Simulation summary

wurtzite zinc oxide (space group P63mc), vanadium substitutional on Zn, spin-polarized, total moment 1 μB at charge state +2 and 2 μB at charge state +1 by DD-r²SCAN (remark: such values missed their lab check) => vertical emission energy if radiative (electron capture at charge +2) 0.55 eV, vertical photoionization energy (electron release from charge +1) 2.93 eV, vertical emission energy if radiative (hole capture at charge +1) 0.42 eV, vertical photoionization energy (hole release from charge +2) 2.80 eV
PtF6 adsorbate on Pt(111) by detailed balance with unit sticking on optB88-vdW//rev-vdW-DF2 (remark: the same calculation in rev-vdW-DF2 missed its lab check on binding energies) => log10 of the desorption rate constant in s⁻¹ (200 °C) -18.8, log10 of the desorption rate constant in s⁻¹ (300 °C) -12.6, log10 of the desorption rate constant in s⁻¹ (400 °C) -8.3
O-vacancy defect near the Hf0.5Zr0.5O2(100) (orthorhombic)/Al2O3 (amorphous) interface, a-Al2O3 side, 1.3 Å from interface 1, site with 3 Al nearest neighbors by DFT-r2SCAN (remark: one site in one model; a metastable level in HSE06; includes a wider rearrangement of the stack; not converged with the cell's size; a lower structure may be missing; the same calculation in HSE06 missed its lab check) => transition level above valence band of orthorhombic Hf0.5Zr0.5O2 (+2/+1) 3.35 eV
unsupported ultrathin film of alpha-phase Al2O3 (corundum, R-3c) consisting of 7 cation layers parallel to (0001), p(2×2), bare surfaces, 1 In_Al per 78 Å² cell in the top cation layer, hkl on a = 4.8, b = 4.8, c = 13.0 Å by r²SCAN on r²SCAN+rVV10 geometries (remark: not checked against measurements) => solution energy (taking up bixbyite In2O3 and giving off corundum) 0.790 eV per In, change on doping in the vacuum-level step (face near the dopants minus far face) -0.51 eV
a-HfO2 on a-InGa3Zn2O8, O atom (bonded to 3 Hf at 2.05 to 2.21 Å; 3.1 Å from the defect's centre; 3.4 Å into the amorphous HfO2 from the interface) at an O vacancy with added 2 F (charge 0; 1.4 Å into the amorphous HfO2 from the interface) in a stack by PBEsol ΔSCF on HSE06 geometries (remark: atoms' shifts narrowly missed their lab check; one small model of the interface; includes a wider rearrangement of the stack) => core-level O 1s binding-energy shift (relative to the mean line inside the amorphous HfO2 without the defect) -0.45 eV, initial-state part of the O 1s shift (relative to the mean line inside the amorphous HfO2 without the defect) -0.44 eV, final-state (screening) part of the O 1s shift (relative to the mean line inside the amorphous HfO2 without the defect) -0.01 eV
β-Si3N4(0001) with NH2 and NH coverages of 6.0 and 6.0 nm⁻², band of the Si-N stretch of NH2 bonded to Si (2 modes per cell) at the reacting site before the step N-H* + SiMe2(NMe2)2 → N-SiMe(NMe2)2* + CH4, slab model with a cell area of 1.5 nm² by r²SCAN+rVV10 (remark: such values missed their lab check in r2SCAN+rVV10) => harmonic wavenumber of the band's lowest mode 834 cm-1, harmonic wavenumber of the band's highest mode 842 cm-1, harmonic wavenumber (as seen by a field normal to the surface) 842 cm-1, harmonic wavenumber (as seen by a field parallel to the surface) 836 cm-1
Y-doped polar orthorhombic ZrO2 (Pca2₁) with Y on 12.5% of cation sites and charge-compensating vacancies on 3.12% of O sites, (001)-oriented film at +2% epitaxial strain, biaxial, one Zr28Y4O62 special quasirandom structure, uniform switching in which polar layers become spacers and vice versa by HSE06 on r²SCAN+rVV10 geometries (remark: not checked against measurements; a more distorted form of the stress-free polar phase is lower) => switching barrier 16.8 meV per formula unit
adsorbed Co 3-mer on clean rutile-type TiO2(110), non-reacted adsorption configuration by DFT-PBEsol (remark: the same calculation in r2SCAN+rVV10 missed its lab check; an atom lies within the surface; the lowest form lies wholly beneath the top layer; the two forms lie at unlike depths, so it's no preference of shape; depends on the slab's thickness) => energy of the heaped or upright form less the flat-lying form 1.01 eV
reaction Ru(cod)(CO)3* + O* → Ru(cyclo[CCH2CH2CHCHCH2CH2CH])(CO)3* + OH* on Ru(0001) precovered with 7.5 O per nm², 1.59 nm² cell, cod: 1,5-cyclooctadiene by r²SCAN+rVV10//rev-vdW-DF2 (remark: the same calculation in rev-vdW-DF2 missed its lab check on clean surfaces' barriers; a ligand is bound by another atom than usual) => activation barrier from the separately adsorbed reactants 1.83 eV
SiH3Cl adsorbed on a CoSi2(111) slab, Si-terminated and precovered with 3.4 EtCp per nm², periodic surface cell of 1.49 square nanometres by rev-vdW-DF2 (remark: this method missed its lab check on clean surfaces; the layer has a lower arrangement that the search missed) => adsorption energy (negative if bound) -0.34 eV
wurtzite gallium nitride (space group P63mc), Ge_Ga–Li_Ga center, spin-polarized, total moment 2 μB at charge state +1 and 1 μB at charge state 0 by HISS (remark: such values missed their lab check) => vertical emission energy if radiative (electron capture at charge +1) 2.49 eV, vertical photoionization energy (hole release from charge +1) 1.57 eV
triniobium aluminide (space group Pm-3n) by PBEsol on rescaled r²SCAN geometries (remark: not checked against measurements) => bulk ballistic conductance per area at 300 K (along [100]) 0.967 ×10¹⁵ S/m²
reaction SiH2Cl2* → SiH2Cl* + Cl* on Ru/Si-terminated CsCl-type RuSi(110) precovered with 12.3 O per nm², periodic surface cell of 0.97 square nanometres by r²SCAN+rVV10//rev-vdW-DF2 (remark: the same calculation in rev-vdW-DF2 missed its lab check on clean surfaces' barriers; the layer has a lower arrangement that the search missed; the surface itself rearranges; the layer rearranges into a higher form than its reference, and a lower one may exist; the search may have missed a lower arrangement of the layer; may include a further rebuilding of the surface; only an estimate, as no saddle converged) => energy of the transition state relative to the gas-phase reactant 1.48 eV
PH3 on the Al/Cu-terminated η2-CuAl(001) surface, with a the longest and b the shortest cell axis by rev-vdW-DF2 (remark: this method missed its lab check on binding energies) => harmonic free energy of adsorption at 10 Pa (200 °C) 0.43 eV, harmonic free energy of adsorption at 10 Pa (300 °C) 0.64 eV, harmonic free energy of adsorption at 10 Pa (400 °C) 0.85 eV
gallium interstitial close to the amorphous HfO2/amorphous In3GaZn2O8 interface, 0.0 Å into the amorphous In3GaZn2O8 from interface 2, bonded to 4 O at charge +3, bonded to 1 Ga + 3 O at charge +1 by DFT-HSE06 (remark: one site in one model) => net spin moment (charge state +3) 0.00 μB, length of the Ga atom's shortest bond, to O (charge state +3) 1.820 Å, intrinsic atomic orbital (IAO) charge of the Ga atom (charge state +3) 1.01 e
monoclinic hafnia, N_O–S_O center, charge 0, spin 1/2, on the O site with 4 Hf at a mean 2.20 Å and the O site with 3 Hf at a mean 2.08 Å, about C1 symmetry, nucleus: O with 3 Hf at 2.02 to 2.23 Å, 4.86 Å from the atom with the most spin by DFT-HSE06 (remark: this charge is never the stable one) => isotropic ¹⁷O hyperfine coupling a -6.27 MHz, axial ¹⁷O hyperfine coupling b (A∥ = a + 2b) -4.29 MHz, quadrupole coupling eQVzz/h of ¹⁷O 0.98 MHz, field-gradient asymmetry η 0.72, net spin on the atom (in its Voronoi cell) 0.026 electrons, net s spin on the atom (in its PAW sphere) 0.001 electrons
rutile germania, Os_Ge defect, charge +1, spin 3/2, about D2h symmetry, nucleus: O with 3 Ge at 1.88 to 1.90 Å, 3.92 Å from the atom with the most spin, mean of 8 alike by DFT-HSE06 (remark: the ground state is unsure) => isotropic ¹⁷O hyperfine coupling a -0.68 MHz, axial ¹⁷O hyperfine coupling b (A∥ = a + 2b) -0.34 MHz, quadrupole coupling eQVzz/h of ¹⁷O 8.01 MHz, field-gradient asymmetry η 0.11, net spin on the atom (in its Voronoi cell) 0.004 electrons, net p spin on the atom (in its PAW sphere) 0.003 electrons
reaction Rh(hfac)(CO)2* → Rh(hfac)(CO)* + CO* on Rh(111) precovered with 5.7 CO per nm², 1.57 nm² cell, hfac: hexafluoroacetylacetonate by RPBE//rev-vdW-DF2 (remark: the top lies below the separated reactants or products) => energy of the transition state relative to the gas-phase reactant 1.48 eV, energy of the transition state less that on the clean surface, both relative to the gas 1.62 eV
surface reaction CH3CH* → CH3* + CH* over Al-terminated D0_23-ZrAl3(110) by optB88-vdW//rev-vdW-DF2 (remark: not checked against measurements) => reaction energy (each species adsorbed separately) 0.17 eV
4H-SiC (space group P63mc), Cl on C's site next to vanadium (V, which isn't a vacancy) on Si's site, 4H polytype, charge +2, spin 1, on the quasi-cubic site of C and the quasi-cubic site of Si, about C3v symmetry, nucleus: V with 4 C at 1.98 to 2.41 Å and 1 Cl at 2.35 Å, part of the defect and with the most spin by DD-PBE0 on HSE06 geometries (remark: transition-metal guests' couplings missed their lab check; the orbital term is left out, and may be large) => isotropic ⁵¹V hyperfine coupling a -97.9 MHz, axial ⁵¹V hyperfine coupling b (A∥ = a + 2b) 39.0 MHz
A-lanthana, Co_La defect, +3 charge state, S = 5/2, symmetry close to Cs by r²SCAN on HSE06 geometries (remark: a lower, rearranged state exists) => net spin on all the Co atoms 3.14 electrons, net spin on all the La atoms 0.04 electrons, net spin on all the O atoms 1.82 electrons
reaction Ir(CH2CHCHCH2)(Cp)* → Ir(Cp)* + CH2CHCHCH2* on Ir(111) precovered with 7.4 O per nm², periodic surface cell of 1.61 square nanometres by RPBE//rev-vdW-DF2 (remark: DFT didn't follow the whole path; the clean surface's value is doubtful; it binds differently on the clean surface) => energy of the transition state less that on the clean surface, both relative to the gas -0.04 eV
reaction SiH(OH)(SiH2)5 + HF2⁻ in water that cleaves the ring Si-Si bond SiH(OH)-SiH2 (cluster model of amorphous silicon), 3 additional explicit water molecules, 1 M etchant, associative mechanism by r²SCAN-D4/SMD//B3LYP-D4 (remark: this method missed its lab check) => Gibbs energy of the reactant complex relative to the separated reactants (25 °C) 14.7 kJ/mol, Gibbs energy of the first transition state relative to the separated reactants (Si-F forms and 2 H transfers, 25 °C) 39.4 kJ/mol, Gibbs energy of the first intermediate relative to the separated reactants (adduct, 25 °C) 38.2 kJ/mol, Gibbs energy of the second transition state relative to the separated reactants (Si-Si breaks, 25 °C) 52.0 kJ/mol, Gibbs energy of the second intermediate relative to the separated reactants (with the bond broken and a new group on the center, 25 °C) 43.3 kJ/mol, Gibbs energy of the third transition state relative to the separated reactants (3 H transfers, 25 °C) 35.8 kJ/mol
amorphous In-Ga-Zn oxide (In:Ga:Zn = 4:2:3), O atom (neighbours In at 2.11 Å (which has 5 O), In at 2.11 Å (5 O), In at 2.12 Å (5 O); 2.59 Å from the defect) at an O vacancy (charge +2; the missing O was bonded to 4 In; nearest metals In at 2.3 Å, In at 2.5 Å, In at 2.6 Å, Zn at 3.2 Å and In at 3.4 Å) by LAK ΔSCF on r²SCAN geometries (remark: not checked against measurements; a learned potential made the glass; without the cell's charged background, about 0.2 eV higher per unit of positive charge) => core-level O 1s binding-energy shift (relative to its element's mean in the defect-free film) -0.21 eV